First-principles data

the reaction Al(CH3)Br2* → AlBr2* + CH3* on Mo(111) was studied in rev-vdW-DF2, where its aluminum-carbon distance in the activated complex (bond being broken) equals 2.66 Å, its absolute value of the transition-state imaginary frequency, frozen slab equals 56 cm-1, its net QTAIM charge on the adsorbate in the transition state equals -0.61 e and its ΔE$_{ZPE}$‡ for the forward reaction equals -0.04 eV. Within ωB97X-D3(BJ), gaseous BF2(NH3) (name: amminedifluoroboron) is found to have a distance from central B to ligand F of 1.374 Å, a distance between B and N of 1.662 Å, an angle F-B-F of 115 degrees and a θ(F–B–N) of 105 degrees. gaseous ZrF3 (name: zirconium trifluoride) was studied in B2GP-PLYP-D3(BJ)//ωB97X-D3(BJ) (remark: not checked against measurements), where its adiabatic ionization potential equals 7.94 eV, its vertical electron affinity equals 0.98 eV, its adiabatic electron affinity EA_ad equals 1.02 eV and its anion VDE equals 1.07 eV. the gas-phase dissociation VOCl2 → VOCl + Cl was studied in ωB97M-V//ωB97X-D3(BJ) (remark: not checked against measurements; unsure, as CCSD(T) disagrees), where its bond dissociation energy at 0 K equals 3.90 eV. w-Al$_{0.67}$Sc$_{0.33}$N:Lu with Lu at 12.5% of cation sites (zero pressure, one Al$_{26}$Sc$_{16}$Lu$_6$N$_{48}$ SQS) was studied in HSE06 on r2SCAN+rVV10 geometries (remark: this method missed its lab check), where its computed energy band gap (counting any defect levels) equals 4.27 eV. Within optB88-vdW//rev-vdW-DF2, SiH$_2$Cl$_2$(ads) → SiHCl$_2$(ads) + H(ads) on C54-TiSi$_2$(131) (Si/Ti termination, a < b < c) (remark: the same calculation in rev-vdW-DF2 missed its lab check; it probably has a faster way to split) is found to have an activation energy from the adsorbed reactant of 0.00 eV and an E$_a$,app (from the gas-phase reactant) of -1.58 eV. Within LAK on r2SCAN geometries, an O atom (bonded to 2 In and 1 Zn at 1.98 to 2.09 Å) in amorphous In-Ga-Zn oxide (In:Ga:Zn = 2:1:1) (defect-free, quenched sample 2) (remark: such values missed their lab check; a learned potential made the glass) is found to have a ¹⁷O QCC (C_Q) of 3.56 MHz. Within r2SCAN+rVV10, a freestanding (101)-oriented ZrO$_2$ thin film 8 cation layers thick, cut from the ferroelectric orthorhombic Pca2_1 phase (polar direction c, strained +1.5% along both in-plane directions, no surface passivation) (remark: not checked against measurements; it may have no barrier to the lower form; only metastable) is found to have an average bond length of 2-fold coordinated O at the positive polar surface of 2.05 Å, a mean net Bader charge of O coordinated to 2 metal atoms at the positive polar face of -1.27 e, an average bond length of 3-fold coordinated O at the positive polar surface of 2.15 Å and a mean net Bader charge of O coordinated to 3 metal atoms at the positive polar face of -1.33 e.